First-principles data

Formula  Space group  Method  Result
rhombohedral LaNa$_3$Se$_3$  R-3  r²SCANh  calculated E$_g$ (direct) 3.725 eV; median energy of optical excitations 6.321 eV
triclinic C$_7$H$_5$Br$_2$NO$_2$  P-1  optB86b-vdW  calculated E$_g$ (direct) 2.739 eV
tetragonal Ta$_8$Ni$_3$Pt  I4$_1$22  PET-OMat-S (machine-learned potential)  VRH shear modulus G 79.02 GPa; E$_{Hill}$ 210.9 GPa; ω$_{max}$(Γ) of the simulation cell 329.9 cm^-1; relative energy E$_{rel}$ (reference: P422 ordering) 2.256 meV atom⁻¹; Poisson's ratio (Voigt–Reuss–Hill average) 0.334; v$_L$ (polycrystal) 4.519 km/s
hexagonal Hf$_6$ZnBi$_2$  P-62m  r²SCAN  unit-cell parameter a 7.665 Å; c-axis lattice parameter 3.865 Å; density ρ 13.13 g/cc; mean nearest-neighbor separation 2.845 Å